crystal, space group, case, method, lattice thermal conductivity (a) [W/(m K)], lattice thermal conductivity (b) [W/(m K)], lattice thermal conductivity (c) [W/(m K)]
MgAg₂GeTe₄, I4̄2m, for T = 300 K, r²SCAN+rVV10, 0.97, 0.97, 0.67